Task: estimate the DFT-r2SCAN result for an O atom (bonded to 2 Ga and 1 Zn; 3.08 Å from the defect) at interstitial H (charge -1; as H on metal; nearest metals Zn at 1.6 Å, Zn at 1.9 Å, Ga at 2.2 Å, Ga at 3.0 Å and Ga at 3.1 Å) in amorphous Ga-Zn-O with Ga:Zn = 1:1 (remark: not checked against measurements; a learned potential made the glass; usually not the lowest form at this charge; without the cell's charged background, about 0.2 eV higher per unit of positive charge; with the core hole its sign may differ).
Answer: initial-state O 1s binding energy relative to the average for oxygen in the defect-free film 0.24 eV and change in the atom's initial-state O 1s binding energy on introducing the defect 0.09 eV

Task: estimate the DFT-r2SCAN result for an O atom (bonded to 2 In and 1 Ga; 3.57 Å from the defect) at interstitial H (charge +1; as a hydroxyl; nearest metals In at 2.6 Å, In at 2.7 Å, Ga at 3.0 Å, Ga at 3.1 Å and Zn at 3.1 Å) in low-density non-crystalline InGaZnO₄ (mass density 5.24 g/cm³) (remark: not checked against measurements; a learned potential made the glass; without the cell's charged background, about 0.2 eV higher per unit of positive charge; with the core hole its sign may differ).
Answer: initial-state O 1s binding energy relative to the average for oxygen in the defect-free film 0.47 eV and change in the atom's initial-state O 1s binding energy on introducing the defect 0.13 eV

Task: estimate the DFT-r2SCAN result for an O atom (bonded to 1 In and 3 Zn; 2.93 Å from the defect) at an O vacancy holding two H (charge +2; as one H on metal and a hydroxyl; the missing O was bonded to 3 In and 1 Zn; nearest metals Zn at 2.1 Å, In at 2.1 Å, In at 2.2 Å, In at 2.7 Å and Zn at 2.8 Å) in amorphous In-Zn-O with In:Zn = 1:3 (remark: not checked against measurements; a learned potential made the glass; without the cell's charged background, about 0.2 eV higher per unit of positive charge; with the core hole its sign may differ).
Answer: initial-state O 1s binding energy relative to the average for oxygen in the defect-free film -0.05 eV and change in the atom's initial-state O 1s binding energy on introducing the defect 0.30 eV

Task: estimate the DFT-r2SCAN result for an O atom (bonded to 3 Ga; 2.73 Å from the defect) at an O vacancy holding one H (charge -1; as H on metal; the missing O was bonded to 1 In and 2 Ga; nearest metals Ga at 1.9 Å, Ga at 2.0 Å, In at 2.2 Å, In at 3.1 Å and Ga at 3.2 Å) in amorphous In-Ga oxide (In:Ga = 1:1) (remark: not checked against measurements; a learned potential made the glass; it may ionize in a larger cell; metals trap two of the electrons, and in HSE06 such forms are almost never as stable as charge +1; without the cell's charged background, about 0.2 eV higher per unit of positive charge; with the core hole its sign may differ).
Answer: initial-state O 1s binding energy relative to the average for oxygen in the defect-free film 0.25 eV and change in the atom's initial-state O 1s binding energy on introducing the defect -0.11 eV

Task: estimate the DFT-r2SCAN result for an O atom (of a hydroxyl; neighbours Zn at 2.00 Å (which has 4 O), In at 2.13 Å (6 O), In at 2.22 Å (6 O); H at 1.026 Å; 1.03 Å from the defect) at interstitial H (charge +1; as a hydroxyl; nearest metals Zn at 2.2 Å, Zn at 2.6 Å, In at 2.6 Å, In at 2.7 Å and In at 2.8 Å) in a-InGaZnO (In:Ga:Zn = 4:2:3) (remark: not checked against measurements; a learned potential made the glass; without the cell's charged background, about 0.2 eV higher per unit of positive charge; with the core hole its sign may differ).
Answer: initial-state O 1s binding energy relative to the average for oxygen in the defect-free film 0.77 eV and change in the atom's initial-state O 1s binding energy on introducing the defect 1.23 eV

Task: estimate the DFT-r2SCAN result for an O atom (bonded to 1 In and 2 Ga; 3.93 Å from the defect) at an O vacancy holding one H (charge +1; as H on metal; the missing O was bonded to 3 In and 1 Zn; nearest metals In at 1.9 Å, In at 2.2 Å, In at 2.3 Å, Ga at 3.5 Å and Zn at 3.5 Å) in amorphous In-Ga-Zn oxide (In:Ga:Zn = 2:1:1) (remark: not checked against measurements; a learned potential made the glass; includes a lasting rearrangement of the glass; without the cell's charged background, about 0.2 eV higher per unit of positive charge; with the core hole its sign may differ).
Answer: initial-state O 1s binding energy relative to the average for oxygen in the defect-free film 0.10 eV and change in the atom's initial-state O 1s binding energy on introducing the defect -0.09 eV

Q: What does DFT-r2SCAN give for an O atom (bonded to 2 In, 1 Ga and 1 Zn; 2.80 Å from the defect) at an O vacancy (charge +2; the missing O was bonded to 1 In and 2 Ga; nearest metals Ga at 2.6 Å, In at 2.7 Å, Ga at 2.8 Å, Zn at 3.3 Å and Ga at 3.3 Å) in a-InGaZnO (In:Ga:Zn = 2:1:2) (remark: not checked against measurements; a learned potential made the glass; without the cell's charged background, about 0.2 eV higher per unit of positive charge; with the core hole its sign may differ)?
A: The initial-state O 1s binding energy relative to the average for oxygen in the defect-free film is 0.56 eV and the change in the atom's initial-state O 1s binding energy on introducing the defect is -0.02 eV.

Task: estimate the DFT-r2SCAN result for an O atom (bonded to 3 In and 1 Zn; 3.41 Å from the defect) at an O vacancy (charge 0; the missing O was bonded to 4 In; nearest metals In at 1.7 Å, In at 1.9 Å, In at 2.1 Å, In at 2.6 Å and Zn at 3.2 Å) in amorphous In-Ga-Zn oxide (In:Ga:Zn = 5:1:3) (remark: not checked against measurements; a learned potential made the glass; it may ionize in a larger cell; with the core hole its sign may differ).
Answer: initial-state O 1s binding energy relative to the average for oxygen in the defect-free film 0.28 eV and change in the atom's initial-state O 1s binding energy on introducing the defect 0.40 eV

Task: estimate the DFT-r2SCAN result for an O atom (bonded to 1 In and 3 Zn; 3.84 Å from the defect) at interstitial H (charge -1; as a hydroxyl; nearest metals Zn at 2.7 Å, In at 2.7 Å, In at 2.8 Å, Zn at 2.8 Å and In at 3.0 Å) in amorphous In-Zn-O with In:Zn = 1:1 (remark: not checked against measurements; a learned potential made the glass; it may ionize in a larger cell; metals trap two of the electrons, and in HSE06 such forms are almost never as stable as charge +1; includes a lasting rearrangement of the glass; without the cell's charged background, about 0.2 eV higher per unit of positive charge; with the core hole its sign may differ).
Answer: initial-state O 1s binding energy relative to the average for oxygen in the defect-free film 0.49 eV and change in the atom's initial-state O 1s binding energy on introducing the defect 0.15 eV

Q: What does DFT-r2SCAN give for an O atom (bonded to 4 Ga; to 3 Ga without the defect; 2.88 Å from the defect) at an O vacancy (charge +2; the missing O was bonded to 3 Ga; nearest metals Ga at 2.3 Å, Ga at 2.4 Å, Ga at 2.7 Å, Ga at 3.0 Å and Ga at 3.3 Å) in amorphous form of Ga₂O₃ (remark: not checked against measurements; a learned potential made the glass; without the cell's charged background, about 0.2 eV higher per unit of positive charge; with the core hole its sign may differ)?
A: The initial-state O 1s binding energy relative to the average for oxygen in the defect-free film is 0.13 eV and the change in the atom's initial-state O 1s binding energy on introducing the defect is 0.77 eV.

Task: estimate the DFT-r2SCAN result for an O atom (bonded to 2 In and 1 Ga; to 3 In and 1 Ga without the defect; 2.86 Å from the defect) at interstitial H (charge -1; as H on metal; nearest metals In at 1.8 Å, In at 1.9 Å, Ga at 2.8 Å, Ga at 3.2 Å and In at 3.5 Å) in amorphous In-Ga-O with In:Ga = 3:1 (remark: not checked against measurements; a learned potential made the glass; usually not the lowest form at this charge; without the cell's charged background, about 0.2 eV higher per unit of positive charge; with the core hole its sign may differ).
Answer: initial-state O 1s binding energy relative to the average for oxygen in the defect-free film -0.31 eV and change in the atom's initial-state O 1s binding energy on introducing the defect -0.15 eV

Task: estimate the DFT-r2SCAN result for an O atom (bonded to 2 In and 1 Ga; 3.48 Å from the defect) at interstitial H (charge -1; as a hydroxyl; nearest metals Zn at 2.2 Å, Ga at 2.5 Å, Ga at 2.7 Å, In at 2.8 Å and Ga at 3.0 Å) in a-InGaZnO (In:Ga:Zn = 1:3:2) (remark: not checked against measurements; a learned potential made the glass; it may ionize in a larger cell; metals trap two of the electrons, and in HSE06 such forms are almost never as stable as charge +1; includes a lasting rearrangement of the glass; without the cell's charged background, about 0.2 eV higher per unit of positive charge; with the core hole its sign may differ).
Answer: initial-state O 1s binding energy relative to the average for oxygen in the defect-free film -0.99 eV and change in the atom's initial-state O 1s binding energy on introducing the defect -0.46 eV